tetragonal BaO2 in I4/mmm, (001) surface, 6.8 Å film
functional: r²SCAN
VBM depth below vacuum: 4.64 eV

InGaS2 in R3m, sheet, 1 layer
functional: rev-vdW-DF2
remark: doubtful
VBM depth below vacuum: 6.42 eV